rev-vdW-DF2 predicts that MnNiSeS3 (space group Cm, no. 8) has an avg. distance from S to its 3 NNs of 2.288 angstrom and an avg. distance from Se to its 3 NNs of 2.432 angstrom.
DFT (r2SCAN) gives the neutral point defect V_La in LaScNi4 (space group F-43m, no. 216) (24-atom supercell, elemental reference states) a defect formation energy of 0.5 eV.